* Mg4Zn3O7 in R3m, N_O center (site 5 of 7), 14.3% N: LDA (remark: doubtful: the moment doesn't fit the electron count, so bands are partly filled on this k-mesh) total magnetic moment per cell 0.640 Bohr magnetons, max. atomic spin moment m_s 0.575 Bohr magnetons
* Mg2Si2PAs3 in C2, Ge_P center, 1 in 4: LDA total magnetic moment per cell 0.911 Bohr magnetons, max. atomic spin moment m_s 0.210 Bohr magnetons
* FrKCl2 in R-3m, neutral V_Cl center, 28-atom cell: mTASK total magnetic moment per cell 1 Bohr magnetons, max. atomic spin moment m_s 0.019 Bohr magnetons
* C-type Sc2O3, Gd_Sc center (site 1 of 2), 1 in 16: PBEsol+SOC total magnetic moment per cell 6.954 Bohr magnetons, max. atomic spin moment m_s 6.712 Bohr magnetons, maximum absolute local orbital moment 0.019 Bohr magnetons